Compound	Symmetry	System	Method	Result
Y10In3Te3	P-62m	-	r2SCAN meta-GGA	unit-cell edge length a 8.992 Å; length of lattice vector c 6.460 Å
Ba2NiN2	I4/mmm	(001) facet, film 18.9 angstroms in thickness	SevenNet-0 (machine-learned potential)	γ_surf 0.41 J/m2